First-principles data

At the MACE-MPA-0 (machine-learned potential) level, Ba2SrV3O9 in P-3m1 (remark: doubtful: the cell and its end members may not have kept one structure) shows a BaVO3–SrVO3 mixing energy (Pm-3m endmembers as reference) of 3.262 meV atom⁻¹.